Calculated properties

BaPtZn2Ge in I4mm | r2SCAN meta-GGA | C11 118 GPa | C12 30.6 GPa | C13 64.7 GPa | C33 117 GPa | C44 35.7 GPa | C66 17.4 GPa